Simulation summary

| Crystal | Case | Theory | Remark | E$_B$(Zr 3d5/2) − E$_B$(substrate Zr 3d5/2) [eV] |
|---|---|---|---|---|
| bare monoclinic-phase ZrO$_2$ ($\bar{1}$11) substrate | surface Zr atom (bonded to 6 O, and to Cl of the adsorbate; 1.4 Å below the adsorbate-free surface's top heavy atom; one of 4 alike) beside the adsorbed product of the step HfCl3* → HfCl2* + Cl* (earlier: HfCl4 dissociates at its bond to Cl), areal coverage of 0.75 per square nanometer | HSE06 ΔSCF on r2SCAN+rVV10 geometries | its lab check passed, but had no case like this; the product may have lower forms; less sure for a transition metal in a compound | 0.21 |